First-principles data

PBEsol gives Ni3Pd2 (Pm) a volume of 12 Å³/atom.
r²SCAN+rVV10 predicts that CaZnGe (P63/mmc) has a volume of 21 Å³/atom.
r2SCAN gives HgMg3Te3Se (R3m) a volume of 32 Å³/atom.
GFN1-xTB (tight binding) predicts that In6As5P (P31m) has a volume of 28 Å³/atom.
MACE-MPA-0 (machine-learned potential) gives Ba5SeS3Te (Imm2) a volume of 36 Å³/atom.
r2SCAN predicts that NaFr2AsBr6 (Fm-3m) has a volume of 35 Å³/atom.
r²SCAN+D3(BJ) predicts that In2Ga4Te3S3 (Cm) has a volume of 27 Å³/atom.
r2SCAN predicts that CuLi4NCl2 (Immm) has a volume of 16 Å³/atom.